Calculated properties

c-BN, (O(N)–H(i)) defect complex, charge 0, C3v symmetry, local vibrational mode: the highest of 2, mainly a stretch of B-H
functional: r²SCAN
anharmonic fundamental wavenumber (along this mode alone): 3015 cm-1
anharmonic first-overtone wavenumber: 5966 cm-1
anharmonic fundamental wavenumber (with D in place of H): 2211 cm-1
anharmonic H/D wavenumber ratio: 1.364
anharmonic change of the wavenumber (from the harmonic one): -2.1 %